Simulation summary

| Crystal | System | Theory | Remark | Ir-C distance in the transition state (breaking bond) [Å] | Magnitude of the transition state's imaginary frequency (rigid slab) [cm-1] | Net Bader charge on the adsorbate in the transition state [e] | Zero-point correction to the forward barrier [eV] |
|---|---|---|---|---|---|---|---|
| reaction Ir(cod)(Cp)* → Ir(cod)* + (Cp)* on Ir(211) precovered with 7.7 NH per nm² | 1.82 nm² cell, cod: 1,5-cyclooctadiene | rev-vdW-DF2 | a lower path may have been missed; DFT didn't follow the whole path | 2.95 | 39 | 0.05 | -0.07 |